Relaxed structures from a DFT study of CH3NC(CH2)NCH3 adsorbed on Si-terminated CoSi2(111) precovered with 5.4 Cl per nm²

They can include metastable forms and reference structures, such as a clean host or a free molecule. Learned potentials proposed many of the starting structures, and made any amorphous part.

A slab (C4Cl6Co36H8N2Si72), relaxed in rev-vdW-DF2 with the first 54 atoms held:
128
Lattice="11.3475 0 0 -5.6737 9.8272 0 0 0 27.5" pbc="T T F"
Si 0 2.184 6
Si 3.783 2.184 6
Si 7.565 2.184 6
Si -1.891 5.46 6
Si 1.891 5.46 6
Si 5.674 5.46 6
Si -3.782 8.735 6
Si 0 8.735 6
Si 3.783 8.735 6
Co 1.891 1.092 6.772
Co 5.674 1.092 6.772
Co 9.456 1.092 6.772
Co 0 4.368 6.772
Co 3.783 4.368 6.772
Co 7.565 4.368 6.772
Co -1.891 7.643 6.772
Co 1.891 7.643 6.772
Co 5.674 7.643 6.772
Si 0 0 7.544
Si 3.783 0 7.544
Si 7.565 0 7.544
Si -1.891 3.276 7.544
Si 1.891 3.276 7.544
Si 5.674 3.276 7.544
Si -3.783 6.552 7.544
Si 0 6.552 7.544
Si 3.783 6.552 7.544
Si 1.891 1.092 9.088
Si 5.674 1.092 9.088
Si 9.456 1.092 9.088
Si 0 4.368 9.088
Si 3.783 4.368 9.088
Si 7.565 4.368 9.088
Si -1.891 7.643 9.088
Si 1.891 7.643 9.088
Si 5.674 7.643 9.088
Co 0 0 9.861
Co 3.783 0 9.861
Co 7.565 0 9.861
Co -1.891 3.276 9.861
Co 1.891 3.276 9.861
Co 5.674 3.276 9.861
Co -3.783 6.552 9.861
Co 0 6.552 9.861
Co 3.783 6.552 9.861
Si 0 2.184 10.633
Si 3.783 2.184 10.633
Si 7.565 2.184 10.633
Si -1.891 5.46 10.633
Si 1.891 5.46 10.633
Si 5.674 5.46 10.633
Si -3.782 8.735 10.633
Si 0 8.735 10.633
Si 3.783 8.735 10.633
Si -1.866 3.26 12.138
Si 1.914 3.262 12.136
Si 5.698 3.265 12.137
Si -3.758 6.537 12.139
Si 0.026 6.537 12.138
Si 3.802 6.542 12.14
Si -5.656 9.814 12.14
Si -1.87 9.812 12.137
Si 1.916 9.813 12.142
Co 0.026 2.171 13.027
Co 3.81 2.168 13.01
Co 7.595 2.17 13.016
Co -1.854 5.438 13.034
Co 1.915 5.444 13.027
Co 5.699 5.448 13.011
Co -3.759 8.719 13.011
Co 0.027 8.716 13.016
Co 3.805 8.722 13.034
Si 1.9 1.082 13.532
Si 5.683 1.086 13.529
Si 0.014 4.36 13.548
Si 3.795 4.365 13.532
Si 7.567 4.364 13.536
Si -1.887 7.643 13.536
Si 5.681 7.639 13.547
Si 9.463 1.089 13.55
Si 1.897 7.639 13.55
Si -2.613 5.876 15.248
Si -0.7 2.594 15.27
Si 3.09 2.584 15.259
Si 6.845 2.584 15.268
Si 1.186 5.86 15.27
Si 4.967 5.869 15.295
Si -4.49 9.143 15.295
Si 3.075 9.144 15.31
Si -0.706 9.158 15.268
Co 1.175 1.514 15.621
Co 4.948 1.511 15.62
Co 8.724 1.518 15.64
Co 3.059 4.777 15.621
Co 6.836 4.777 15.63
Co -2.611 8.07 15.63
Co 1.156 8.064 15.639
Co 4.949 8.062 15.637
Co -0.747 4.799 15.703
Si 3.043 0.435 16.622
Si 6.822 0.429 16.619
Si 10.614 0.435 16.62
Si 1.216 3.665 16.605
Si 4.927 3.699 16.623
Si 8.705 3.703 16.596
Si -0.746 6.988 16.596
Si 3.039 6.969 16.62
Si 6.834 6.973 16.625
C -0.732 4.79 17.84
N -1.968 4.068 18.133
N -0.726 6.221 18.132
C 0.539 4.057 18.326
Cl 3.087 0.415 18.706
Cl 6.878 0.395 18.707
Cl 10.658 0.448 18.706
Cl 4.968 3.67 18.706
Cl 3.05 6.925 18.706
Cl 6.917 6.926 18.706
H 0.319 3.142 18.895
H 1.221 4.705 18.894
H 8.228 2.946 19.468
C 8.97 3.756 19.494
C -0.665 6.731 19.494
H -0.361 7.787 19.468
H 8.517 4.629 19.991
H -1.644 6.662 19.996
H -1.516 3.411 20.091
H 0.081 6.176 20.087

A slab (Cl6Co36Si72), relaxed in rev-vdW-DF2 with the first 54 atoms held:
114
Lattice="11.3475 0 0 -5.6737 9.8272 0 0 0 27.5" pbc="T T F"
Si 0 2.184 6
Si 3.783 2.184 6
Si 7.565 2.184 6
Si -1.891 5.46 6
Si 1.891 5.46 6
Si 5.674 5.46 6
Si -3.782 8.735 6
Si 0 8.735 6
Si 3.783 8.735 6
Co 1.891 1.092 6.772
Co 5.674 1.092 6.772
Co 9.456 1.092 6.772
Co 0 4.368 6.772
Co 3.783 4.368 6.772
Co 7.565 4.368 6.772
Co -1.891 7.643 6.772
Co 1.891 7.643 6.772
Co 5.674 7.643 6.772
Si 0 0 7.544
Si 3.783 0 7.544
Si 7.565 0 7.544
Si -1.891 3.276 7.544
Si 1.891 3.276 7.544
Si 5.674 3.276 7.544
Si -3.783 6.552 7.544
Si 0 6.552 7.544
Si 3.783 6.552 7.544
Si 1.891 1.092 9.088
Si 5.674 1.092 9.088
Si 9.456 1.092 9.088
Si 0 4.368 9.088
Si 3.783 4.368 9.088
Si 7.565 4.368 9.088
Si -1.891 7.643 9.088
Si 1.891 7.643 9.088
Si 5.674 7.643 9.088
Co 0 0 9.861
Co 3.783 0 9.861
Co 7.565 0 9.861
Co -1.891 3.276 9.861
Co 1.891 3.276 9.861
Co 5.674 3.276 9.861
Co -3.783 6.552 9.861
Co 0 6.552 9.861
Co 3.783 6.552 9.861
Si 0 2.184 10.633
Si 3.783 2.184 10.633
Si 7.565 2.184 10.633
Si -1.891 5.46 10.633
Si 1.891 5.46 10.633
Si 5.674 5.46 10.633
Si -3.782 8.735 10.633
Si 0 8.735 10.633
Si 3.783 8.735 10.633
Si 5.694 3.263 12.136
Si 3.797 6.532 12.147
Si 7.559 6.555 12.13
Si -5.65 9.824 12.147
Si -1.87 9.816 12.136
Si 1.931 9.804 12.141
Si -1.852 3.256 12.156
Si 1.908 3.266 12.154
Si 0.036 6.527 12.156
Co -1.88 5.453 12.91
Co 3.821 2.162 13.021
Co 7.61 2.159 12.994
Co 5.698 5.436 13.017
Co -3.75 8.726 13.017
Co 0.044 8.709 12.994
Co 3.819 8.714 13.035
Co 0.03 2.189 13.054
Co 1.902 5.43 13.054
Si 5.7 1.077 13.51
Si 7.583 4.362 13.508
Si -1.877 7.631 13.508
Si 5.693 7.632 13.545
Si 1.906 1.083 13.551
Si 9.473 1.077 13.567
Si -0.048 4.396 13.644
Si 3.797 4.359 13.551
Si 1.913 7.636 13.567
Si 6.91 2.551 15.238
Si -2.465 5.791 15.185
Si -0.645 9.12 15.238
Si -0.643 2.547 15.292
Si 3.145 2.552 15.266
Si 1.255 5.835 15.292
Si 5.043 5.828 15.3
Si -4.417 9.097 15.3
Si 3.132 9.111 15.315
Co 5.009 1.476 15.609
Co 6.939 4.75 15.635
Co -2.535 7.994 15.635
Co 5.01 8.027 15.645
Co 1.236 1.472 15.682
Co 8.784 1.488 15.688
Co 3.126 4.745 15.682
Co 1.212 8.028 15.688
Co -0.623 4.728 15.923
Si 8.781 3.648 16.535
Si -0.661 6.95 16.535
Si 3.135 0.374 16.612
Si 6.877 0.397 16.621
Si 10.685 0.37 16.635
Si 1.291 3.622 16.555
Si 5.026 3.649 16.612
Si 3.131 6.94 16.635
Si 6.913 6.928 16.605
Cl 3.188 0.318 18.682
Cl 6.936 0.363 18.691
Cl 10.729 0.389 18.707
Cl 5.101 3.631 18.682
Cl 3.137 6.892 18.707
Cl 7.001 6.877 18.676
